HSE06 hybrid DFT run on Pb3Sn2Se2Te3 [R3m] finished: calculated lowest direct bandgap = 0.615 eV
PET-OMat-S (machine-learned potential) run on perovskite NiLiH₃ finished: lowest Γ-point phonon frequency excluding acoustic modes (imaginary reported as negative) = 259.5 cm⁻¹
DFT (PBEsol) run on monoclinic SnKH [P2₁/m] finished: formation energy = -0.22 eV/atom
HSE12 run on LiAlSiSe4 [I-4] finished: calculated energy gap = 3.98 eV
SevenNet-l3i5 (machine-learned potential) run on rhombohedral BiIn₂Au₂Sb [R3m] finished: formation energy = -0.12 eV/atom
PET-OMat-S (machine-learned potential) run on orthorhombic Ga₂IrSc [Cmcm], +3% uniaxial strain along [010] finished: mean atomic volume = 17.3 Å³/atom
PET-OMat-S (machine-learned potential) run on monoclinic Sn₂Pb₄S₂TeSe₃ [C2] (remark: doubtful: the cell and its end members may not have kept one structure) finished: enthalpy of mixing ΔH_mix from the Imm2 end members Pb₂SnSSe₂ and Pb₂SnSTe₂ = 5.702 meV/atom
DFT (PBEsol) run on tetragonal NiRu₂W [I4/mmm] finished: mean atomic volume = 13.3 Å³/atom
MACE-MPA-0 (machine-learned potential) run on orthorhombic ordered In₀.₅Ga₀.₅Sb [C222] finished: lowest Γ-point phonon frequency excluding acoustic modes (imaginary reported as negative) = 30.35 cm⁻¹
DFT (PBEsol) run on hexagonal RuPdGe [P6₃/mmc] finished: mean atomic volume = 14.1 Å³/atom
TASK run on tetragonal MoCs₂OI₅ [I4mm] (remark: not the ground state; doubtful) finished: hole eff. mass (directional harmonic avg.) = 1.053 m_e
DFT (PBEsol) run on orthorhombic Zn₂CdTe₃ [C222₁] finished: compression modulus = 47 GPa
DFT (PBEsol) run on Ba2CdS3 [Immm] finished: formation energy = -1.54 eV/atom
WC run on cubic Ni₂Mo [Fd-3m] finished: DOS within ~0.2 eV of EF = 1.327 states/eV per atom
DFT (PBEsol) run on CsMgZn3As3 [Pmm2] finished: mean atomic volume = 23.3 Å³/atom
DFT (PBEsol) run on cubic AuScGe [F-43m], -1.6% uniaxial strain along [111] finished: calculated energy gap = 0.20 eV